formula  case  functional  remark  Fermi level above the amorphous InGaZnO4 VBM at which charge states +1 and -1 have equal formation energy [eV]
near-interfacial H_i defect in an a-SiO2/a-InGaZnO4 stack  depth of 5.3 Å in amorphous InGaZnO4 from interface 1, 1 O neighbor(s) in charge state +1, 1 Ga neighbor(s) in charge state -1  r2SCAN  one site in one model; one charge is only metastable; the glass itself may hold the carrier; the same calculation in HSE06 missed its lab check  2.51